DFT results

According to r2SCAN, KLiBe2Bi2 [P-3m1] has a harmonic mean of the directional hole effective masses of 0.172 m₀.
At the r2SCAN level, Cd3Zn3S4Se2 [P3m1] shows a harmonic mean of the directional hole effective masses of 0.406 m₀.
At the PBEsol level, tetragonal NaLiTe [P4/nmm] (remark: doubtful) shows a harmonic mean of the directional hole effective masses of 0.459 m₀.
According to vdW-DF2, KLiSO4 [F-43m] (remark: doubtful) has a harmonic mean of the directional hole effective masses of 2.633 m₀.
At the r2SCAN level, TaNbBi2O10 [Amm2] (remark: doubtful) shows a harmonic mean of the directional hole effective masses of 4.024 m₀.
At the r2SCAN level, LiSrSb [P4/nmm] shows a harmonic mean of the directional hole effective masses of 0.304 m₀.
At the LDA level, Ca3PI3 [Pmm2] shows a harmonic mean of the directional hole effective masses of 1.054 m₀.
According to mBEEF, monoclinic K$_{4}$CaSnSe$_{2}$Te$_{2}$ [Pm] has a harmonic mean of the directional hole effective masses of 1.246 m₀.
According to PBEsol, orthorhombic MgZn$_{3}$STe$_{3}$ [Pmm2] (remark: doubtful) has a harmonic mean of the directional hole effective masses of 0.529 m₀.
According to TM, CsRbCd2P2 [P-3m1] has a harmonic mean of the directional hole effective masses of 0.112 m₀.
According to r2SCAN, monoclinic MgB$_{2}$Se$_{3}$S [Cm] has a harmonic mean of the directional hole effective masses of 0.545 m₀, an ω$_{max}$(Γ) of the simulation cell of 737.3 1/cm and a formation energy referenced to the I4/m phases of MgB$_{2}$S$_{4}$ and MgB$_{2}$Se$_{4}$ of 3.463 meV per atom.
At the r2SCAN+rVV10 level, triclinic CrBr$_{2}$Cl [P1] (remark: doubtful) shows a harmonic mean of the directional hole effective masses of 2.742 m₀.
According to BLYP, rhombohedral SrSbO$_{3}$ [R-3] has a harmonic mean of the directional hole effective masses of 0.967 m₀.
At the PBEsol level, CaZrTeO6 [P312] (remark: doubtful) shows a harmonic mean of the directional hole effective masses of 8.636 m₀.
At the r2SCAN level, AgCuCdGeSe2S2 [C2] shows a harmonic mean of the directional hole effective masses of 0.247 m₀, an ω$_{max}$(Γ) of the simulation cell of 341.3 1/cm and a formation energy referenced to the I-4 phases of AgCuCdGeSe$_{4}$ and AgCuCdGeS$_{4}$ of 5.232 meV per atom.
At the HSE06+D3(BJ) level, monoclinic PNO$_{2}$Br$_{6}$ [C2/m] (remark: doubtful) shows a harmonic mean of the directional hole effective masses of 1.340 m₀.
At the r2SCAN+D4 level, monoclinic BaHBrCl [Pm] (remark: doubtful) shows a harmonic mean of the directional hole effective masses of 1.118 m₀.
According to LDA, orthorhombic Ba$_{2}$SrO$_{3}$ [Cmcm] (remark: doubtful) has a harmonic mean of the directional hole effective masses of 1.125 m₀.
At the PBEsol level, cubic rubidium sodium rhodium fluoride (Rb₂NaRhF₆) [No. 225] (remark: doubtful) shows a harmonic mean of the directional hole effective masses of 6.823 m₀.
According to r2SCAN, tetragonal Cs$_{2}$AgCl [P4/mmm] has a harmonic mean of the directional hole effective masses of 0.369 m₀.
At the r2SCAN level, monoclinic Ge$_{2}$BiInTe$_{5}$ [Cm] shows a harmonic mean of the directional hole effective masses of 0.175 m₀.
At the LAK level, CsBe4P2As [P4/mmm] shows a harmonic mean of the directional hole effective masses of 0.323 m₀.
At the r2SCAN level, monoclinic Na$_{2}$YSbS$_{4}$ [P2/m] shows a harmonic mean of the directional hole effective masses of 0.492 m₀.
At the PBEsol level, Pb2SnMgSe4 [Pm] shows a harmonic mean of the directional hole effective masses of 0.400 m₀, a G$_{H}$ of 5.28 GPa, a VRH Young's modulus of 14.71 GPa, an isotropic Poisson ratio (VRH) of 0.393 and a longitudinal sound velocity v$_{l}$ (polycrystalline) of 2.235 km/s.